DFT results

DFT (r2SCAN) run on TaCoNi2 [P4/mmm] finished: ΔEf = -0.2 eV per atom
DFT (r2SCAN) run on V4SnSiC2 [P-6m2] finished: magnetization M = 0.1 Bohr magnetons per atom
DFT (r2SCAN) run on La3Pt3Ga8 [C2/m] finished: ⟨q_Bader⟩(La) = 1.48 e, ⟨q_Bader⟩(Pt) = -1.43 e, ⟨q_Bader⟩(Ga) = -0.02 e
DFT (r2SCAN) run on Ni2TiGa [P63/mmc] finished: Bader volume averaged over Ni sites = 13.6 Å³, Bader volume averaged over Ti sites = 10.1 Å³, Bader volume averaged over Ga sites = 14.7 Å³
DFT (r2SCAN) run on FeNi2ZnN [P4/mmm] finished: principal EFG component Vzz at the Zn site = 1.29 ×10²¹ V/m², ηQ(Zn) = 0.00, magnitude of CQ(Zn) = 3.81 MHz, highest NQR transition frequency for Zn = 1.14 MHz, principal EFG component Vzz at the N site = -1.15 ×10²¹ V/m², ηQ(N) = 0.00
DFT (r2SCAN) run on MnNi9Sn2 [P4/mmm] finished: density of states at the Fermi energy = 0.64 per eV per atom
r2SCAN+rVV10 run on Pt2S3 [R-3m] finished: ΔEf = -0.4 eV per atom
DFT (r2SCAN) run on CsCl-type YbRu finished: Yb-5d N(EF) per eV per Yb atom = 0.40, Yb-4f N(EF) per eV per Yb atom = 1.53, Ru-4d N(EF) per eV per Ru atom = 0.94
DFT (r2SCAN) run on Sr2BiIn3O8 [R3m] finished: VB1–VB2 splitting = 0.50 eV
DFT (r2SCAN) run on Sc5Rh3 [Cmmm] finished: volume = 18 Å³ per atom
r2SCAN shifted to the HSE06 gap + SOC run on γ-cesium lead iodide finished: na(589 nm) = 2.90, index of refraction along b at a wavelength of 589 nm = 2.99, c-axis refractive index at 589 nm = 2.83 [observed: CsPbI3 (phase not stated): refractive index = 2.46 (at 435 nm)]
DFT (r2SCAN) run on Ag3WO3F3 [R3] finished: bulk elastic modulus = 59 GPa
r2SCAN+rVV10 shifted to the HSE06 gap run on Li(NH3)2Cl [C2/c] finished: long-wavelength refractive index = 1.53, high-frequency relative permittivity = 2.33, index of refraction at 589 nm = 1.54, optical anisotropy Δn in the long-wavelength limit = 0.017, birefringence at 589 nm = 0.016, Abbe number = 48
DFT (r2SCAN) run on GdCoH6 [R-3m] finished: mh (∥ ab) = 1.3 m_0, mh* along c = 1.1 m_0
r2SCAN+rVV10 run on Ag5SbTe6 [C2/m] finished: bulk resistivity times mean free path along the axis where the product is largest = 20.0 ×10⁻¹⁶ Ω m²
DFT (r2SCAN) run on Sc4Au3Al [R-3m] finished: interband ε2 at 3 eV = 11, interband ε2 at 5 eV = 7.4